{"formula": "initially bare Al(111), after adsorbing 10.9 F per nm²", "case": "reaction F(g) → F(surface), 0.83 nm² cell", "xc": "RPBE//r2SCAN+rVV10", "remark": "r2SCAN+rVV10 missed its lab check; a rebuilt layer, which a real surface needn't reach", "ΔEr averaged over coverage from 0 to this value [eV]": -5.07}
{"formula": "freestanding (001)-oriented tetragonal ZrO2 (P42/nmc) thin film with a thickness of 6 cation layers", "case": "Miller indices referred to a 3.6 × 3.6 × 5.2 Å cell, 1 HF adsorbed per 26 Å² surface cell on each side", "xc": "HSE06 on r2SCAN+rVV10 geometries", "remark": "not checked against measurements; the film left that phase as it relaxed, and what it became depends on the search", "surface excess energy per unit area relative to the parent crystal and gaseous HF at 0 K, averaged over both sides [J/m^2]": -0.062, "energy measured from the monoclinic (P21/c) bulk and a reservoir of free HF at 0 K [meV per cation]": 78.8, "reaction energy per HF taken up by the bare film (negative if exothermic) [eV]": -2.153}
{"formula": "electron-impact cracking of LaO(OH) gas to LaO⁺ + OH + 2e⁻", "xc": "r2SCAN-D4//ωB97X-D3(BJ)", "remark": "not checked against measurements", "0 K thermochemical limit for the reaction [eV]": 9.93}
{"formula": "Mn substituting for Ir at the Σ5 (310)[001] symmetric tilt grain boundary in IrAl with the CsCl structure", "case": "solute swapped for an Ir atom 1.3 Å from the plane of the boundary, one per 0.85 nm² of boundary area", "xc": "r2SCAN meta-GGA", "remark": "not checked against measurements", "segregation energy from substitutional solution in the IrAl bulk (negative when the solute is bound) [eV]": -0.17}
{"formula": "amorphous SiCN:H with a hydrogen content of 39 at.% (simulation cell Si36N22C28H54)", "case": "reaction Si-H + H2S → Si-SH + H2 of one molecule with one Si-H bond, for a single site chosen for its low-energy transition state, bond length 1.49 Å, the Si under attack bound to 1 H, 2 N and 1 C and the departing H to 1 Si", "xc": "r2SCAN+rVV10", "remark": "this method missed its lab check on reaction energies; the glass is a bond-switching model", "reaction Gibbs energy including by-product desorption to the gas phase at 25 °C and 1 bar of each gas [eV]": -0.56, "reaction Gibbs energy including by-product desorption to the gas phase at 400 °C and 1 bar of each gas [eV]": -0.44, "reaction Gibbs energy including by-product desorption to the gas phase at 900 °C and 1 bar of each gas [eV]": -0.33}
{"formula": "Au atom occupying an Ta site in amorphous Cu50Ta50", "case": "mean across local environments, one per site", "xc": "PBEsol on r2SCAN geometries", "remark": "not checked against measurements; a learned potential made the glass; only 2 sites gave a value", "substitutional energy with respect to bulk gold and bulk tantalum [eV]": -0.03}
{"formula": "GaN", "sg": "#186", "case": "30° Shockley partial dislocation on the basal plane, Burgers vector 1/3⟨1-100⟩, line along ⟨11-20⟩, glide plane (0001), core structure: Ga core: glide set, with its core atoms paired along the line; N core: glide set, unreconstructed, dipole array with cores 15 Å apart", "xc": "r2SCAN meta-GGA", "remark": "not checked against measurements; the cell has little or no gap, so it may not be converged", "min. bond angle (N core) [°]": 97, "widest bond angle at the nitrogen core [°]": 131}
{"formula": "Si", "case": "nearest-neighbor Pt_Si–C_i pair, charge +1, spin 1/2, about Cs symmetry, nucleus: Si with 1 C at 1.81 Å, 3 Si at 2.34 to 2.44 Å and 1 Pt at 2.45 Å, 1.81 Å from the atom with the most spin", "xc": "DD-PBE0 on HSE06 geometries", "remark": "the isotropic part lacks core polarization", "isotropic hyperfine interaction with the ²⁹Si nucleus [MHz]": 26.6, "b(²⁹Si) (A∥ = a + 2b) [MHz]": -1.21}
{"formula": "Ni5Al3", "sg": "#65", "case": "a < b setting", "xc": "DFT (PBEsol)", "remark": "not checked against measurements", "λe-ph": 0.188, "electron–phonon transport coupling parameter λtr for current along a": 0.213, "transport electron-phonon coupling constant λtr along b": 0.209, "transport electron-phonon coupling constant λtr along c": 0.193, "Allen-Dynes logarithmic average phonon frequency [meV]": 20.9}
{"formula": "alpha-quartz GeO2", "sg": "P3121", "case": "interstitial C", "xc": "r2SCAN with HSE06 band edges", "remark": "a further charge may be stable; a lower state may be missing", "maximum stable charge state, q_max [e]": 4, "lowest stable charge state [e]": 0.00}
{"formula": "bare Ru(0001)", "case": "tetrakis(dimethylamido)titanium adsorbed on a full inhibitor layer of aniline (bound by aniline → C6H6N* + ½ H2; 1.9 per nm²), less one molecule per cell,, 1.57 nm² cell", "xc": "r2SCAN+rVV10", "minimum N(molecule)–Ru(surface) distance [Å]": 2.18, "minimum Ti(molecule)–Ru(surface) distance [Å]": 2.76, "vertical position of the precursor's Ti atom relative to the topmost non-hydrogen atom of the unperturbed layer, positive above [Å]": 0.3, "net QTAIM (Bader) charge of the adsorbed species [e]": -0.08}
{"formula": "bare InN(10-10) surface", "case": "reaction Mg (adatom) + In (top layer) → Mg (top layer) + In (adatom) (incorporation of an adatom), A = 1.61 nm² per surface cell", "xc": "r2SCAN+rVV10", "mean Mg–host bond length (Mg as an adatom) [Å]": 2.04, "mean magnesium–host bond length with magnesium in the outermost layer [Å]": 2.02}